Calculated properties

Compound & Space group & Functional & E_f [eV per atom] \\
\hline
HfTi2TaN4 & P2/m & AM05 & -1.9 \\
GePbSi14 & #111 & AM05 & 0.1 \\
ZrCoAs & F-43m & GGA-PBE & -0.9 \\
AuInSe2 & #140 & LDA & 0.1 \\